At the HISS level, Cl on O's site in amorphous InGaZnO4 of low density (5.53 g/cm³) (at an O site originally bonded to Ga at 1.86 Å, Zn at 1.94 Å, In at 2.32 Å, In at 2.40 Å) (remark: a learned potential made the glass; not checked against measurements; one site in one model; includes a lasting rearrangement of the glass; a lower form of another sort isn't counted) shows a Fermi level, counted upwards from the conduction band minimum, at which the ion takes two electrons and parts into a neutral O vacancy and a distant ion (charge +1) of -0.06 eV.